Simulation summary

Fe2CoB2 in P4/mbm by r²SCAN -> site magnetic moment (max.) 2.36 μ_B, J_s 1.68 T, absolute spin polarisation at the Fermi level 45 %, energy of the lowest non-ferromagnetic order relative to the ferromagnetic state 116 meV per magnetic atom
Cd11In(CN2)12 in C2/m by B3LYP (remark: the magnetic order is undecided) -> magnetization M 0.02 μB per atom